Calculated properties

Calculations on PdNb₃ (space group Pm3̄n) with r²SCAN yield a density of 9.23 g/cm³, an energy above competing phases of 23 meV/atom, a cohesive energy of 6.01 eV/atom and a states at Fermi level of 1.04 per eV per atom.

With r2SCAN+rVV10, we obtain for Bi₅RbTe₈ (space group C2/m) a density of 6.76 g/cm³, an energy above competing phases of 34 meV/atom and a cohesive energy of 2.77 eV/atom.

Calculations on ordered Mg₀.₂₅Zn₀.₇₅O (space group Pmn2₁) with r2SCAN+rVV10 yield a density of 5.04 g/cm³ and a cohesive energy of 4.26 eV/atom.

In experiments on Se (gray, hexagonal, P3121), the density is 4.809 g/cm³. With rev-vdW-DF2, we obtain for Se (space group C2/m) a density of 5.46 g/cm³ and a states at Fermi level of 0.015 per eV per atom.

Calculations on AgNaSe (space group Pnma) with r2SCAN+rVV10 yield a density of 5.56 g/cm³, an energy above competing phases of -28 meV/atom and a cohesive energy of 3.07 eV/atom.

Calculations on Ag₄Mg₂Ca (space group I4/mmm) with r²SCAN yield a density of 6.08 g/cm³, an energy above competing phases of 15 meV/atom, a cohesive energy of 2.65 eV/atom and a states at Fermi level of 0.37 per eV per atom.

Experimentally, NaPF6 (cubic, Fm-3m) has a density of 2.505 g/cm³. Calculations on NaPF6 (space group R-3) with r²SCAN yield a density of 2.77 g/cm³, an energy above competing phases of -126 meV/atom and a cohesive energy of 4.18 eV/atom.

Calculations on Cd₂PtLi₂ (space group R3̄m) with r²SCAN yield a density of 8.56 g/cm³, an energy above competing phases of 10 meV/atom, a cohesive energy of 2.62 eV/atom and a states at Fermi level of 0.32 per eV per atom.

Calculations on Hg₃Ge₂O₅ (space group C2) with r²SCAN yield a density of 7.67 g/cm³, an energy above competing phases of 50 meV/atom and a cohesive energy of 3.47 eV/atom.

With r²SCAN, we obtain for Al₂Fe₃Ge₃ (space group P1̄) a density of 6.86 g/cm³, a cohesive energy of 4.13 eV/atom and a states at Fermi level of 0.216 per eV per atom.

Calculations on AlZrSc (space group P6₃/mmc) with r²SCAN yield a density of 4.30 g/cm³, an energy above competing phases of 38 meV/atom, a cohesive energy of 4.80 eV/atom and a states at Fermi level of 0.56 per eV per atom.

Calculations on K₄H₄O (space group Cm) with rev-vdW-DF2 yield a density of 1.67 g/cm³.